compound; space group; case; functional; result
LaAgV2O6; P4/mmm; at 8 GPa; WC; calculated band gap 0.00 eV
Fe₂CoPt₅Ni₂; P4mm, No. 99; biaxial ε∥ = -1%, (100) plane; PET-OMat-S (machine-learned potential); "strain energy 1.259 meV atom⁻¹; mean biaxial stress (tension positive) -1.844 GPa"